First-principles data

With PET-MAD-S 1.6 (machine-learned potential), we obtain for CuRuRhNiAl4 (Pmm2) (+1.5% shear strain between [100] and [010]) a strain energy of 1.156 meV per atom and a stress in shear of 1.914 GPa.